DFT results

Po₂SO₃ [#224] by N12-SX => calculated bandgap energy 1.4 eV